We ran r2SCAN+U shifted to the HSE06 gap on TaV2MoO6 (space group R3) and found that its refractive index extrapolated to infinite wavelength is 2.49, its optical permittivity ε$_{opt}$ is 6.18, its optical constant n at 589 nm is 2.88, its optical anisotropy Δn in the long-wavelength limit is 0.057, its birefringence at a wavelength of 589 nm is 0.023 and its direct optical absorption onset E$_{onset}$ at 1 μm⁻¹ is 2.23 eV. We ran r2SCAN+U shifted to the HSE06 gap on CsK2UF8 (space group #139) and found that its refractive index extrapolated to infinite wavelength is 1.51, its optical permittivity ε$_{opt}$ is 2.27, its optical constant n at 589 nm is 1.52, its optical anisotropy Δn in the long-wavelength limit is 0.004, its birefringence at a wavelength of 589 nm is 0.005 and its constringence is 53. We ran r2SCAN+rVV10 shifted to the HSE06 gap on In$_3$PaBr$_7$ (space group Cm) and found that its refractive index extrapolated to infinite wavelength is 2.06, its optical permittivity ε$_{opt}$ is 4.22, its optical constant n at 589 nm is 2.13, its optical anisotropy Δn in the long-wavelength limit is 0.100, its birefringence at a wavelength of 589 nm is 0.125 and its constringence is 18. We ran r2SCAN+rVV10 shifted to the HSE06 gap on Li$_2$PbThCl$_8$ (space group P-1) and found that its refractive index extrapolated to infinite wavelength is 1.80, its optical permittivity ε$_{opt}$ is 3.24, its optical constant n at 589 nm is 1.84, its optical anisotropy Δn in the long-wavelength limit is 0.078, its birefringence at a wavelength of 589 nm is 0.087 and its constringence is 31. We ran r2SCAN+rVV10 shifted to the HSE06 gap on CdTe (cadmium telluride) (space group I4/m) and found that its refractive index extrapolated to infinite wavelength is 2.51, its optical permittivity ε$_{opt}$ is 6.29, its optical constant n at 589 nm is 2.92, its optical anisotropy Δn in the long-wavelength limit is 0.004, its birefringence at a wavelength of 589 nm is 0.187 and its direct optical absorption onset E$_{onset}$ at 1 μm⁻¹ is 1.80 eV. Experimentally, CdTe (F-43m) has an electronic permittivity of 7.3. Experimentally, CdTe (zincblende, F-43m) has a refractive index of 2.6 (infrared). When C$_6$H$_{12}$CaN$_4$O$_9$S$_2$ (space group P-1) is calculated with r2SCAN+rVV10 shifted to the HSE06 gap, the refractive index extrapolated to infinite wavelength is 1.66, the optical permittivity ε$_{opt}$ is 2.76, the optical constant n at 589 nm is 1.68, the optical anisotropy Δn in the long-wavelength limit is 0.174, the birefringence at a wavelength of 589 nm is 0.189 and the constringence is 46. We ran r2SCAN shifted to the HSE06 gap on Na$_2$Y$_3$(TeO$_3$)$_4$Cl$_3$ (space group C2/c) and found that its refractive index extrapolated to infinite wavelength is 1.95, its optical permittivity ε$_{opt}$ is 3.82, its optical constant n at 589 nm is 2.00, its optical anisotropy Δn in the long-wavelength limit is 0.060, its birefringence at a wavelength of 589 nm is 0.066 and its constringence is 28. When Ba$_4$MnRuO$_8$ (space group Cmmm) is calculated with r2SCAN+U shifted to the HSE06 gap, the refractive index extrapolated to infinite wavelength is 2.26, the optical permittivity ε$_{opt}$ is 5.13, the optical constant n at 589 nm is 2.43, the optical anisotropy Δn in the long-wavelength limit is 0.009, the birefringence at a wavelength of 589 nm is 0.035 and the direct optical absorption onset E$_{onset}$ at 1 μm⁻¹ is 2.00 eV. When C$_{20}$H$_6$F$_{10}$N$_2$ (space group P-1) is calculated with r2SCAN+rVV10 shifted to the HSE06 gap, the refractive index extrapolated to infinite wavelength is 1.96, the optical permittivity ε$_{opt}$ is 3.85, the optical constant n at 589 nm is 2.24, the optical anisotropy Δn in the long-wavelength limit is 0.988, the birefringence at a wavelength of 589 nm is 1.566 and the direct optical absorption onset E$_{onset}$ at 1 μm⁻¹ is 2.64 eV. We ran r2SCAN shifted to the HSE06 gap on CsNpTaO$_6$ (space group Imma) and found that its refractive index extrapolated to infinite wavelength is 2.06, its optical permittivity ε$_{opt}$ is 4.25, its optical constant n at 589 nm is 2.13, its optical anisotropy Δn in the long-wavelength limit is 0.017, its birefringence at a wavelength of 589 nm is 0.021 and its constringence is 20. We ran r2SCAN+rVV10 shifted to the HSE06 gap on LiPdPaTe$_3$ (space group P2$_1$/m) and found that its refractive index extrapolated to infinite wavelength is 3.93, its optical permittivity ε$_{opt}$ is 15.5, its optical constant n at 589 nm is 3.88, its optical anisotropy Δn in the long-wavelength limit is 0.341, its birefringence at a wavelength of 589 nm is 0.938 and its direct optical absorption onset E$_{onset}$ at 1 μm⁻¹ is 0.95 eV. When Li$_4$SrCaSi$_2$O$_8$ (space group Pbcm) is calculated with r2SCAN shifted to the HSE06 gap, the refractive index extrapolated to infinite wavelength is 1.66, the optical permittivity ε$_{opt}$ is 2.74, the optical constant n at 589 nm is 1.67, the optical anisotropy Δn in the long-wavelength limit is 0.002, the birefringence at a wavelength of 589 nm is 0.002 and the constringence is 67. When Ag2TcBr6 (space group R-3) is calculated with r2SCAN+rVV10 shifted to the HSE06 gap, the refractive index extrapolated to infinite wavelength is 2.37, the optical permittivity ε$_{opt}$ is 5.64, the optical constant n at 589 nm is 2.98, the optical anisotropy Δn in the long-wavelength limit is 0.128, the birefringence at a wavelength of 589 nm is 0.454 and the direct optical absorption onset E$_{onset}$ at 1 μm⁻¹ is 2.11 eV. When Rb$_4$OICl (space group Cmcm) is calculated with r2SCAN+rVV10 shifted to the HSE06 gap, the refractive index extrapolated to infinite wavelength is 1.64, the optical permittivity ε$_{opt}$ is 2.69, the optical constant n at 589 nm is 1.68, the optical anisotropy Δn in the long-wavelength limit is 0.033, the birefringence at a wavelength of 589 nm is 0.056 and the direct optical absorption onset E$_{onset}$ at 1 μm⁻¹ is 2.52 eV. We ran r2SCAN shifted to the HSE06 gap on LiMnSc$_4$S$_8$ (space group Cm) and found that its refractive index extrapolated to infinite wavelength is 2.68, its optical permittivity ε$_{opt}$ is 7.19, its optical constant n at 589 nm is 2.64, its optical anisotropy Δn in the long-wavelength limit is 0.229, its birefringence at a wavelength of 589 nm is 0.444 and its direct optical absorption onset E$_{onset}$ at 1 μm⁻¹ is 1.19 eV. We ran r2SCAN shifted to the HSE06 gap on InNpO$_4$ (space group Cmmm) and found that its refractive index extrapolated to infinite wavelength is 2.14, its optical permittivity ε$_{opt}$ is 4.57, its optical constant n at 589 nm is 2.23, its optical anisotropy Δn in the long-wavelength limit is 0.392, its birefringence at a wavelength of 589 nm is 0.536 and its constringence is 12.